{"formula": "monoclinic Ti₄Mo₃", "sg": "C2/m, no. 12", "case": "(100) in-plane biaxial strain of +3%", "xc": "DFT (r2SCAN)", "maximum distance from Mo to its first-shell neighbors [angstrom]": 2.835, "lattice strain perpendicular to the (100) planes [%]": -3.293}
{"formula": "orthorhombic Mo₂IrPt₅", "sg": "Amm2, no. 38", "case": "(001) in-plane biaxial strain of -2%", "xc": "DFT (r2SCAN)", "maximum distance from Mo to its first-shell neighbors [angstrom]": 2.807, "lattice strain perpendicular to the (001) planes [%]": 1.914}
{"formula": "orthorhombic molybdenum trioxide", "sg": "Cmcm, no. 63", "case": "+1% strain applied along the [010] axis", "xc": "r2SCAN+rVV10", "maximum distance from Mo to its first-shell neighbors [angstrom]": 1.669, "mean ε_trans [%]": -0.059}